- monoclinic ZrO2 (P21/c), Cl on O's site next to La on Zr's site, charge -1, spin 1/2, on the O site with 3 Zr at a mean 2.09 Å, about C1 symmetry, nucleus: Zr with 7 O at 2.06 to 2.30 Å, 3.09 Å from the atom with the most spin: DFT-HSE06 (remark: hardly checked against measurements for such a metal; much of the isotropic part may be the PAW potential's error; the isotropic part is numerically unsure by about 3 MHz; the orbital term is left out, and may be large; the isotropic part lacks core polarization) ⁹¹Zr isotropic hyperfine coupling constant 30.0 MHz